A Hf-on-Nb substitution (next to 8 Nb) in RuNb3 (Fm-3m, No. 225) (1 in 24) was studied in DFT-HSE06, where its substitution energy E_sub equals 0.86 eV.
The (100) surface plane of NbTaHf (I4mm, No. 107) (6.7 Å film) was studied in PET-MAD-S 1.6 (machine-learned potential), where its specific surface energy equals 2.36 J/m².
The (110) surface plane of Zn2ZrSc (Fm-3m, No. 225) (9.3 Å film) was studied in PET-MAD-S 1.6 (machine-learned potential), where its specific surface energy equals 1.61 J/m².
MnP-type NiSi (Pnma) was studied in DFT (LDA), where its electronic density of states near the Fermi level (within about 0.4 eV) equals 0.285 states/eV per atom.